r2SCAN predicts that GaP (F-43m) with Si on 1.56% of the Ga sites (3.9×10²⁰ cm⁻³) (periodic array of neutral dopants, at the undoped r2SCAN lattice, site symmetry -43m) (remark: not checked against measurements) has a mean NN distance dNN of Si of 2.287 Å, a Si offset from the regular lattice position of 0.00 Å and an avg. NN bond length of the replaced host atom (undoped) of 2.361 Å. r2SCAN predicts that MgZnO₂(Pmc21):Si_Zn 6.25%, 1.3×10²¹ cm⁻³ (ordered alloy, periodic array of neutral dopants, at the undoped r2SCAN lattice, site symmetry m) (remark: not checked against measurements) has a mean NN distance dNN of Si of 1.663 Å, a minimum nearest-neighbor bond length d_min of Si of 1.662 Å, a maximum nearest-neighbour distance of Si of 1.666 Å, a Si offset from the regular lattice position of 0.03 Å and an avg. NN bond length of the replaced host atom (undoped) of 1.982 Å.